Calculated properties

compound; symmetry; case; method; result
Na2HfMoO6; R3; -; GW (G0W0@PBE); calculated energy band gap 3.05 eV
ordered In0.75Al0.25N; Pc; -1% biaxial strain in the (001) plane; GFN1-xTB (tight binding); "energy relative to the unstrained structure 1.589 meV per atom; mean in-plane stress (negative in compression) -1.395 GPa"
AlB2-type erbium disilicide; -; -; MACE-MPA-0 (machine-learned potential); average volume per atom 18.8 Å^3/atom
NaYIr5Ag5; Cmm2; at 9 GPa; PBEsol; average volume per atom 17.2 Å^3/atom
GeSc2SeTe3; Imm2; -3% uniaxial strain along [010]; PET-OMAD-S+D3(BJ) (machine-learned potential); "energy relative to the unstrained structure 12.37 meV per atom; longitudinal stress in uniaxial tension (+) or compression (−) -5.492 GPa"
Sn2Ge2SeTe3; Pm; -0.75% uniaxial strain along [100]; rev-vdW-DF2; "a 4.536 Å; unit cell dimension b 4.270 Å; c-axis length 11.93 Å; ρ_calc 6.067 g/cc; ⟨dNN⟩ 2.757 Å; minimum first-shell coordination distance d_min of Se 2.537 Å"
B27 titanium monosilicide; -; -3.6% uniaxial strain along [100]; PET-OMat-S (machine-learned potential); average volume per atom 14.7 Å^3/atom
ordered Ga0.25Al0.75N; Cm; +1% biaxial strain in the (001) plane; r2SCAN; hole effective mass (harmonic mean over directions) 0.692 mₑ